DFT results

Σ3 (111)[1-10] symmetric tilt grain boundary in CsCl-type RuAl
functional: r2SCAN + Landauer transport
remark: this method missed its lab check on pure metals' clean boundaries
specific resistance: 1.50 fΩ m²
mean electron reflection probability: 67.6 %
Landauer conductance per area: 0.4492 ×10¹⁵ S/m²

(201) symmetric tilt boundary with tilt axis [010] in C11b MoSi₂
functional: LAK + Landauer transport
remark: the same calculation in r2SCAN missed its lab check on pure metals' clean boundaries; sensitive to the cell, as the crystal has few channels
specific resistance: 11.9 fΩ m²
mean electron reflection probability: 55.9 %
Landauer conductance per area: 0.04689 ×10¹⁵ S/m²

(102)[010] symmetric tilt grain boundary in θ-CuAl2
functional: PBEsol + Landauer transport
remark: the same calculation in r2SCAN missed its lab check on pure metals' clean boundaries; may include another fault beside the boundary
specific resistance: 0.738 fΩ m²
mean electron reflection probability: 44.2 %
Landauer conductance per area: 0.5984 ×10¹⁵ S/m²

Σ5 (430)/(100)[001] asymmetric tilt grain boundary in fcc Au
functional: LAK + Landauer transport
remark: the same calculation in r2SCAN missed its lab check
specific resistance: 0.260 fΩ m²
mean electron reflection probability (incident from the (430) grain): 20.1 %
mean electron reflection probability (incident from the (100) grain): 17.4 %
Landauer conductance per area: 0.7195 ×10¹⁵ S/m²

hcp Ru(0001) / D022 Al3Ta(112) junction, layers listed bottom to top, 13:3 commensurate supercell, up to 2% strain, close-packed directions misaligned by 21° between successive crystals
functional: PBEsol + Landauer transport
remark: the same calculation in r2SCAN missed its lab check on sharp joins of pure metals; an idealized interface; sensitive to the cell, as the crystal has few channels
specific resistance: 6.56 fΩ m²
mean electron reflection probability (incident from the lower Ru): 94.4 %
mean electron reflection probability (incident from the upper Al3Ta): 29.3 %
Landauer conductance per area: 0.09430 ×10¹⁵ S/m²

(11-23)[1-100] symmetric tilt grain boundary in AlB2-type TiB2
functional: LAK + Landauer transport
remark: the same calculation in r2SCAN missed its lab check on pure metals' clean boundaries
specific resistance: 5.47 fΩ m²
mean electron reflection probability: 64.2 %
Landauer conductance per area: 0.1174 ×10¹⁵ S/m²

asymmetric tilt GB with tilt axis [110], misorientation angle 90.0° and boundary planes (-1 1 0) and (0 0 -1) in CsCl-type NiAl
functional: LAK + Landauer transport
remark: the same calculation in r2SCAN missed its lab check on pure metals' clean boundaries; a form of nearly equal energy has another resistance
specific resistance: 0.804 fΩ m²
mean electron reflection probability (incident from the (-1 1 0) grain): 45.8 %
mean electron reflection probability (incident from the (0 0 -1) grain): 43.4 %
Landauer conductance per area: 0.5540 ×10¹⁵ S/m²

the fcc Cu(111) / bcc W(110) junction, listed from the bottom up, matched at 9:7 surface cells, strained by up to 1.3%, each crystal's close-packed rows turned from the last one's by 7°
functional: PBEsol+SOC + Landauer transport
remark: the same calculation in r2SCAN missed its lab check; an idealized interface
specific resistance: 2.96 fΩ m²
mean electron reflection probability (incident from the lower Cu): 78.0 %
mean electron reflection probability (incident from the upper W): 67.5 %
Landauer conductance per area: 0.2456 ×10¹⁵ S/m²

the Σ5 (210)[001] symmetric tilt grain boundary in bcc Ta
functional: PBEsol + Landauer transport
remark: the same calculation in r2SCAN missed its lab check; may include another fault beside the boundary; may depend on the cell's size
specific resistance: 1.15 fΩ m²
mean electron reflection probability: 67.2 %
Landauer conductance per area: 0.5864 ×10¹⁵ S/m²

the bcc W(110) / 7 atomic planes of Ta-terminated rock-salt TaN(111) / fcc Cu(111) junction, listed from the bottom up, matched at 10:9:12 surface cells, strained by up to 4.1%, each crystal's close-packed rows turned from the last one's by 0° then 29°
functional: LAK + Landauer transport
remark: the same calculation in r2SCAN missed its lab check on sharp joins of pure metals; an idealized interface; a lower structure may exist
specific resistance: 3.59 fΩ m²
mean electron reflection probability (incident from the lower W): 71.1 %
mean electron reflection probability (incident from the upper Cu): 80.9 %
Landauer conductance per area: 0.2118 ×10¹⁵ S/m²

Σ29 (423)[11-2] symmetric tilt grain boundary in fcc Ir
functional: r2SCAN + Landauer transport
remark: this method missed its lab check; may not be converged
specific resistance: 0.544 fΩ m²
mean electron reflection probability: 51.6 %
Landauer conductance per area: 0.9484 ×10¹⁵ S/m²

Ir2Si-terminated MnP-type IrSi(101) / 7 atomic planes of N-terminated rock-salt TiN(111) / Ir2Si-terminated MnP-type IrSi(101) junction, stack listed bottom to top, 4:14:4 surface unit cells, maximum strain 1.5%, twist between close-packed rows of successive crystals 9° then 9°, leads aligned
functional: PBEsol+SOC + Landauer transport
remark: the same calculation in r2SCAN missed its lab check on sharp joins of pure metals; an idealized interface; may not be converged
specific resistance: 10.2 fΩ m²
mean electron reflection probability: 71.7 %
Landauer conductance per area: 0.07051 ×10¹⁵ S/m²